At the LDA level, silicon carbide [P63/mmc, no. 194] shows a heat of formation of 0.4 eV per atom. Measurements on SiC (phase not stated) find a formation enthalpy of -65.3 kJ/mol (298 K, marked uncertain).
At the PBEsol level, HfZr2SiO8 [I-42m, no. 121] shows a heat of formation of -3.4 eV per atom.
According to r2SCAN, Sc3C2F [P-3m1, no. 164] has a heat of formation of -1.6 eV per atom.
At the LDA level, ZrCo3B2 [P6/mmm, no. 191] (remark: doubtful: it includes the strain energy of another functional's geometry) shows a heat of formation of -0.7 eV per atom.